DFT results

At the GGA-PBEsol level, Ca2ScPd4Ge3 (No. 115) shows an elastic tensor component C33 of 152.5 GPa, an elastic tensor component C44 of 31.60 GPa, a Poisson's ratio (Voigt–Reuss–Hill average) of 0.365, a longitudinal wave speed cL in a polycrystal of 4.512 km s⁻¹, a transverse sound velocity vt of the polycrystalline aggregate of 2.077 km s⁻¹ and an elastic-constant Debye temperature TD of 261.6 K.
At the GGA-PBEsol level, W2GaC (No. 194) (at the lattice parameters of Cr2GaC) shows an elastic tensor component C33 of 684.6 GPa, an elastic tensor component C44 of 323.9 GPa, a Poisson's ratio (Voigt–Reuss–Hill average) of 0.391, a longitudinal wave speed cL in a polycrystal of 5.392 km s⁻¹, a transverse sound velocity vt of the polycrystalline aggregate of 2.281 km s⁻¹ and an elastic-constant Debye temperature TD of 348.1 K.
At the r²SCAN level, TaTiN (No. 129) shows an elastic tensor component C33 of 215.4 GPa, an elastic tensor component C44 of 147.0 GPa, a Poisson's ratio (Voigt–Reuss–Hill average) of 0.275, a longitudinal wave speed cL in a polycrystal of 5.979 km s⁻¹, a transverse sound velocity vt of the polycrystalline aggregate of 3.330 km s⁻¹ and an elastic-constant Debye temperature TD of 473.9 K.
According to GGA-PBEsol, BeMgO2 (No. 122) has an elastic tensor component C33 of 157.3 GPa, an elastic tensor component C44 of 126.8 GPa, a Poisson's ratio (Voigt–Reuss–Hill average) of 0.310, a longitudinal wave speed cL in a polycrystal of 9.143 km s⁻¹, a transverse sound velocity vt of the polycrystalline aggregate of 4.795 km s⁻¹ and an elastic-constant Debye temperature TD of 765.7 K.
According to r²SCAN, RuRhCo2Al4 (No. 139) has an elastic tensor component C33 of 379.5 GPa, an elastic tensor component C44 of 141.5 GPa, a Poisson's ratio (Voigt–Reuss–Hill average) of 0.231, a longitudinal wave speed cL in a polycrystal of 7.306 km s⁻¹, a transverse sound velocity vt of the polycrystalline aggregate of 4.320 km s⁻¹ and an elastic-constant Debye temperature TD of 617.4 K.
At the HSE level, Zr3MoC4 (I4/mmm) shows an elastic tensor component C33 of 554.8 GPa, an elastic tensor component C44 of 177.3 GPa, a Poisson's ratio (Voigt–Reuss–Hill average) of 0.206, a longitudinal wave speed cL in a polycrystal of 8.566 km s⁻¹, a transverse sound velocity vt of the polycrystalline aggregate of 5.214 km s⁻¹ and an elastic-constant Debye temperature TD of 748.1 K.
According to GGA-PBEsol, Cs4KCuO2S (No. 123) has an elastic tensor component C33 of 55.71 GPa, an elastic tensor component C44 of 4.66 GPa, a Poisson's ratio (Voigt–Reuss–Hill average) of 0.343, a longitudinal wave speed cL in a polycrystal of 2.941 km s⁻¹, a transverse sound velocity vt of the polycrystalline aggregate of 1.439 km s⁻¹ and an elastic-constant Debye temperature TD of 150.5 K.
According to GGA-PBEsol, Rb2NbVS4 (No. 187) has an elastic tensor component C33 of 179.1 GPa, an elastic tensor component C44 of 45.43 GPa, a Poisson's ratio (Voigt–Reuss–Hill average) of 0.231, a longitudinal wave speed cL in a polycrystal of 5.484 km s⁻¹, a transverse sound velocity vt of the polycrystalline aggregate of 3.244 km s⁻¹ and an elastic-constant Debye temperature TD of 395.9 K.